First-principles data

According to PET-OMat-S (machine-learned potential), a Tl_In center (site 1 of 2) in monoclinic Al₂GaIn₃Sb₆ (P2) (substitution level 1/6) has a substitutional energy of 0.5 eV.
According to r2SCAN, a (001)-oriented film of Ga₂Ti (thickness ≈ 12 Å) has a near-Fermi-level density of states (DOS, window half-width ≈ 0.2 eV) of 0.382 states/eV per atom.
At the r2SCAN level, the (110) facet of tetragonal AlAu₂Ti (P4/mmm) (6.5 Å thick layer) shows an average nearest-neighbor distance of 2.708 Å, a height difference between the highest and lowest nuclei in the film of 4.690 Å and a shortest nearest-neighbor distance of 2.643 Å.
According to Stillinger-Weber (force field), the (100) surface of Hg2SeTe (P-4m2) (6.7 Å film) has a surface energy σ of 0.5 J/m2.
According to MS-B86bl, an As_O center (next to 1 Cu) in a sheet of CuO₄Sn₃ (25% As doping) has a near-Fermi-level density of states (DOS, window half-width ≈ 0.4 eV) of 0.255 states/eV per atom.
At the r2SCAN level, a V_Sc× center (site 1 of 2) in tetragonal Ga₁₂Sc₃Zr (P4/mmm) (relative to the pure elements, supercell of 32 atoms) shows a formation energy E_f of 2.5 eV.
At the PBEsol level, a V_Si× center (site 7 of 11) in trigonal Ge₅Si₁₁ (P3m1) (64-atom host supercell, Si-rich regime) (remark: doubtful: the cell, or its vacuum, may be too small for this result) shows a formation energy E_f of 2.6 eV.
According to rVV10, monoclinic CrS₅SeTa₂ (Cm) has a volume of 20 Å3/atom.
According to LDA, the (112̄0) facet of trigonal Mn₂O₆Pb (P3̄1m) (7.4 Å thick layer) (remark: not the ground state) has a net magnetic moment μ of 0.4 μB/atom.
According to r2SCAN, a V_Al× center (next to 6 Al, 2 Rh and 4 W) in tetragonal Al₅RhW₂ (P4/mmm) (32 atoms per supercell) has an average nearest-neighbor outward relaxation at the defect site of -0.053 Å and a largest displacement of a host atom of 0.119 Å.
According to PBEsol, a Ni_Co center in orthorhombic CoFe₅Pt₄ (Pmmm) (substitution level 1/4) has a substitutional energy of -0.3 eV.
According to LDA, a Nᵢ× center in trigonal Al₈CaSr₃ (P3m1) (relative to the pure elements, supercell of 36 atoms) (remark: doubtful: it includes the strain energy of another functional's geometry) has a formation energy E_f of -1.4 eV.